At the HISS level, LaNiO4 (#2) (+2% [001] uniaxial strain) shows a largest spin moment on one atom of 0.920 μB. At the PET-OMat-S (machine-learned potential) level, MgCd2ZnSe4 (P-42m) shows a lowest optical phonon at the zone centre (negative if imaginary) of 44.12 cm⁻¹. According to LDA, ScBiAs2O8 (#30) (remark: doubtful) has an electron effective mass of 1.73 m_e. At the LDA level, SnPt2S4Se2 (#156) (-3% [1-100] uniaxial strain) shows a computed smallest direct gap of 0.874 eV. According to PBEsol, HgBe3STe3 (#38) has a highest zone-centre vibration of the computed cell of 528.8 cm⁻¹. According to HSE06, La3In2Ga (#164) (+1.5% [11-20] uniaxial strain) has a computed band gap of 0.00 eV. At the rVV10 level, WHfSe3Te (P3m1) (on the lattice of WTiSe3Te) (remark: without LO-TO splitting) shows a highest zone-center phonon of 278 cm-1. At the SG4 level, CsScBiH (#156) shows a lowest optical phonon at the zone centre (negative if imaginary) of 47.33 cm⁻¹.